{"formula": "lacunar spinel V4GeS8", "xc": "PW91", "electronic density of states near the Fermi level (within about 0.4 eV) [states/eV per atom]": 0.470, "spin polarisation in the vicinity of the Fermi level [%]": -22.76, "largest on-site spin moment [Bohr magnetons]": 0.911, "observed": "ordered moment 0.5 μB (for V, neutron diffraction)"}
{"formula": "MnP-type NiSi", "sg": "Pnma", "xc": "r²SCAN", "electronic density of states near the Fermi level (within about 0.4 eV) [states/eV per atom]": 0.250}
{"formula": "tetragonal Al3Ni2Co", "sg": "#123", "case": "+2% (001) biaxial strain, out-of-plane dimension fixed", "xc": "PBEsol", "electronic density of states near the Fermi level (within about 0.4 eV) [states/eV per atom]": 0.496, "spin polarisation in the vicinity of the Fermi level [%]": 6.17, "largest on-site spin moment [Bohr magnetons]": 0.431, "strain energy [meV atom⁻¹]": 10.24, "average in-plane stress (tensile positive) [GPa]": 7.048}
{"formula": "PdPtGeSi", "sg": "Pm", "case": "-1.2% uniaxial strain along [001]", "xc": "r²SCAN+rVV10", "electronic density of states near the Fermi level (within about 0.4 eV) [states/eV per atom]": 0.249}
{"formula": "Ta5Ge3", "sg": "I4/mcm", "case": "+1% biaxial strain in the (001) plane, other dimensions held", "xc": "PBEsol", "electronic density of states near the Fermi level (within about 0.4 eV) [states/eV per atom]": 0.390}
{"formula": "LaYCo6Sn4", "sg": "P6/mmm", "xc": "PBE", "remark": "doubtful", "electronic density of states near the Fermi level (within about 0.4 eV) [states/eV per atom]": 0.895}
{"formula": "monoclinic MoNbZrN3", "sg": "#11", "xc": "PBEsol", "electronic density of states near the Fermi level (within about 0.4 eV) [states/eV per atom]": 0.215}
{"formula": "Al3Ga3N4As2", "sg": "Amm2", "case": "on the lattice of Al3Ga3N4P2", "xc": "optB88-vdW", "electronic density of states near the Fermi level (within about 0.4 eV) [states/eV per atom]": 0.136}
{"formula": "V2STe2", "sg": "P3m1", "xc": "PBE", "remark": "doubtful", "electronic density of states near the Fermi level (within about 0.4 eV) [states/eV per atom]": 0.697}
{"formula": "trigonal Sc3B5N8", "sg": "#156", "case": "in the unit cell of Al3B5N8", "xc": "LDA", "electronic density of states near the Fermi level (within about 0.4 eV) [states/eV per atom]": 0.262}
{"formula": "monoclinic Si8C7Ge", "sg": "#6", "xc": "PBE", "electronic density of states near the Fermi level (within about 0.4 eV) [states/eV per atom]": 0.076}
{"formula": "orthorhombic Ni3B", "sg": "#62", "case": "+2.4% strain along [010], no Poisson relaxation", "xc": "LDA", "electronic density of states near the Fermi level (within about 0.4 eV) [states/eV per atom]": 0.905}
{"formula": "RbTe2Se6", "sg": "R-3m", "case": "at 1 GPa", "xc": "r²SCAN+D3(BJ)", "electronic density of states near the Fermi level (within about 0.4 eV) [states/eV per atom]": 0.452}
{"formula": "TaW2MoS8", "sg": "P3m1", "xc": "GFN1-xTB (tight binding)", "electronic density of states near the Fermi level (within about 0.4 eV) [states/eV per atom]": 0.237, "shear modulus (VRH average) [GPa]": 27.27, "E_VRH [GPa]": 71.02, "elastic modulus C11 [GPa]": 176.2, "elastic modulus C12 [GPa]": 42.89, "elastic modulus C13 [GPa]": 13.54}
{"formula": "WMo2N3", "sg": "Cmc21", "case": "at 2.5 GPa", "xc": "WC", "electronic density of states near the Fermi level (within about 0.4 eV) [states/eV per atom]": 0.464}
{"formula": "MnB4", "sg": "Immm", "case": "spins alternating (110) planes", "xc": "LDA", "electronic density of states near the Fermi level (within about 0.4 eV) [states/eV per atom]": 0.307, "largest on-site spin moment [Bohr magnetons]": 0.000}
{"formula": "hexagonal MnNb4S8", "sg": "#194", "xc": "PBEsol", "remark": "not the ground state", "electronic density of states near the Fermi level (within about 0.4 eV) [states/eV per atom]": 0.405, "spin polarisation in the vicinity of the Fermi level [%]": 20.43, "largest on-site spin moment [Bohr magnetons]": 2.994, "observed": "Mn0.25NbS2 (alloy): ordered moment 3.4 μB (for Mn, 4.2 K)"}
{"formula": "trigonal TiHfN2", "sg": "#156", "xc": "PBE", "electronic density of states near the Fermi level (within about 0.4 eV) [states/eV per atom]": 0.347}
{"formula": "B2 PtMn", "xc": "PBE", "electronic density of states near the Fermi level (within about 0.4 eV) [states/eV per atom]": 0.524, "largest on-site spin moment [Bohr magnetons]": 3.542, "observed": "PtMn (tetragonal, P4/mmm): ordered moment 4.3 μB (for Mn, 290 K)"}
{"formula": "monoclinic Ni5CoIr2Si8", "sg": "#6", "case": "(001) in-plane biaxial strain of +4.5%", "xc": "PBE", "electronic density of states near the Fermi level (within about 0.4 eV) [states/eV per atom]": 0.355, "strain energy [meV atom⁻¹]": 42.05, "average in-plane stress (tensile positive) [GPa]": 10.56}
{"formula": "hexagonal Co6LiP4", "sg": "#187", "case": "(11-20) in-plane biaxial strain of -3%", "xc": "LDA", "electronic density of states near the Fermi level (within about 0.4 eV) [states/eV per atom]": 0.577}
{"formula": "orthorhombic Ga10Co2ScY", "sg": "#47", "xc": "PBEsol", "electronic density of states near the Fermi level (within about 0.4 eV) [states/eV per atom]": 0.297}
{"formula": "Co6HfZr2Si6", "sg": "C2/m", "case": "+0.75% uniaxial strain along [100]", "xc": "LDA", "electronic density of states near the Fermi level (within about 0.4 eV) [states/eV per atom]": 0.553, "strain energy [meV atom⁻¹]": 0.632, "σ_uniaxial (tensile > 0) [GPa]": 2.209}
{"formula": "CoAl5", "sg": "R-3c", "case": "on the lattice of MoAl5", "xc": "PBEsol", "electronic density of states near the Fermi level (within about 0.4 eV) [states/eV per atom]": 0.668}
{"formula": "orthorhombic Ti8CN3", "sg": "#21", "case": "(001) in-plane biaxial strain of +1.2%", "xc": "PBE", "electronic density of states near the Fermi level (within about 0.4 eV) [states/eV per atom]": 0.526}
{"formula": "orthorhombic AlCu9PtIr", "sg": "#44", "case": "(001) in-plane biaxial strain of -3%", "xc": "PW91", "electronic density of states near the Fermi level (within about 0.4 eV) [states/eV per atom]": 0.381}
{"formula": "trigonal ZrSi5C3Ge3", "sg": "#156", "xc": "PBEsol", "electronic density of states near the Fermi level (within about 0.4 eV) [states/eV per atom]": 0.274}
{"formula": "monoclinic CrMoSb4", "sg": "#10", "xc": "PBEsol", "electronic density of states near the Fermi level (within about 0.4 eV) [states/eV per atom]": 0.813, "largest on-site spin moment [Bohr magnetons]": 2.498}
{"formula": "rhombohedral WTa2HfC4", "sg": "#160", "case": "(0001) in-plane biaxial strain of -1%", "xc": "r²SCAN", "electronic density of states near the Fermi level (within about 0.4 eV) [states/eV per atom]": 0.287, "strain energy [meV atom⁻¹]": 4.722, "average in-plane stress (tensile positive) [GPa]": -6.759}
{"formula": "trigonal Bi8Se3Te", "sg": "#156", "xc": "r²SCAN+D3(BJ)", "electronic density of states near the Fermi level (within about 0.4 eV) [states/eV per atom]": 0.463}
{"formula": "orthorhombic NbVO4", "sg": "#51", "xc": "PBEsol", "electronic density of states near the Fermi level (within about 0.4 eV) [states/eV per atom]": 0.421, "spin polarisation in the vicinity of the Fermi level [%]": 49.36, "largest on-site spin moment [Bohr magnetons]": 1.435}
{"formula": "antiperovskite GaMn3C", "case": "FM", "xc": "PBEsol", "electronic density of states near the Fermi level (within about 0.4 eV) [states/eV per atom]": 0.871, "spin polarisation in the vicinity of the Fermi level [%]": -28.20, "largest on-site spin moment [Bohr magnetons]": 1.179, "observed": "GaMn3C (cubic perovskite type, Pm-3m): ordered moment 1.8 μB (for Mn, 4.2 K, antiferromagnetic state, neutron diffraction)"}